Computed values

We ran PET-OMat-S (machine-learned potential) on InN6Sc2Y3 [#12] and found that its shear modulus (Hill average) is 108.0 GPa, its Young's modulus (Hill average) is 266.1 GPa, its Poisson's ratio (Hill average) is 0.232, its longitudinal speed of sound in a polycrystal is 7.359 km/s, its transverse speed of sound in a polycrystal is 4.349 km/s and its elastic Debye temperature is 603.1 K.
We ran GW (G₀W₀@r2SCAN) on the (11-20) surface of LaRbSe2 [#166] (4.4 Å film) and found that its theoretical smallest direct gap is 5.267 eV.
We ran HSE06+D3(BJ) on a two-dimensional (2D) nanosheet of NbS8SnTi2 [#5] (1 layer) and found that its work function is 5.61 eV.
We ran hybrid DFT (HSE06) on Al5GaSr4 [#38] and found that its theoretical band gap is 0.00 eV.
We ran PET-OMat-S (machine-learned potential) on a neutral hydrogen vacancy (V_H) (4-fold site) in BaCa2H14Ti2 [#139] (38-atom cell, from the pure elements) and found that its formation energy is 0.52 eV.
When a neutral arsenic vacancy (V_As) (next to 4 Al) in Al5As3InSb3 [#156] (36-atom cell, from the pure elements) is calculated with GAM, the formation energy is 3.58 eV.
When cesium at the rubidium position (Cs_Rb) in GaHPRb [#156] (1 in 9) is calculated with optB88-vdW, the substitution energy is 0.10 eV.
When the (110) surface of AuGa2Sc3 [#123] (7.2 Å film) is calculated with rev-vdW-DF2, the theoretical band gap is 0.00 eV.